PBE0-D3(BJ)//ωB97X-D3(BJ) predicts that the gas-phase ligand exchange MoHCp(CO)3 + Al(CH3)3 → Mo(CH3)Cp(CO)3 + AlH(CH3)2 (remark: not checked against measurements) has an enthalpy change from reactants to products at 298 K of 85.6 kJ mol⁻¹.
binary-encounter-Bethe (BEB) theory on G0W0 levels//ωB97X-D3(BJ) predicts that gaseous SnMe(NH2) (name: amido(methyl)tin) (remark: not checked against measurements) has a total cross section for ionization by electron impact at 10 eV of 0.511 Å², a total cross section for ionization by electron impact at 12 eV of 1.39 Å², a total cross section for ionization by electron impact at 15 eV of 2.87 Å², a total cross section for ionization by electron impact at 20 eV of 5.45 Å², a total cross section for ionization by electron impact at 30 eV of 8.65 Å² and a total cross section for ionization by electron impact at 50 eV of 10.8 Å².
DFT-r2SCAN predicts that N-site-doped AlN (P63mc, [Te]/([Te]+[N]) = 6.25%, N_Te = 3.0×10²¹ cm⁻³) (periodic charge-neutral doping, pristine r2SCAN lattice constants, SOC not included) (remark: not checked against measurements; the structure may be peculiar to so small a cell) has a theoretical mean energy of the third-lowest minority-spin impurity band in the gap (above the valence band edge) of 4.26 eV, a theoretical bottom of the third-lowest minority-spin impurity band in the gap (above the valence band edge) of 3.63 eV, a theoretical top of the third-lowest minority-spin impurity band in the gap (above the valence band edge) of 4.55 eV, a filling of the third-lowest minority-spin impurity band in the gap of 0.0 %, a share on Te of the third-lowest minority-spin impurity band in the gap of 1 % and a share on Te's neighbors of the third-lowest minority-spin impurity band in the gap of 41 %.
G0W0@ωB97X-D3(BJ)//ωB97X-D3(BJ) predicts that gaseous PbOF2 (name: difluorooxolead) has a binding energy of occupied level 1 counted down from the HOMO, degenerate levels counted once of 11.8 eV.